Crystal & Symmetry & System & Method & Remark & Result \\
\hline
Ti4Cu2O & Fd-3m & neutral Ti vacancy, site 16c at 0 0 0, Ti-rich & r2SCAN & - & energy of formation 2.22 eV \\
tetragonal ZnBeSi$_{2}$N$_{4}$ & I$\bar{4}$, #82 & Li$_{\mathrm{Be}}$ defect, growth conditions giving the lowest defect formation energy & r2SCAN with HSE06 band edges & further charges may be stable & formation energy in the 0 charge state with the Fermi level at the valence band maximum 2.32 eV; formation energy in the -1 charge state with the Fermi level at the valence band maximum 3.26 eV \\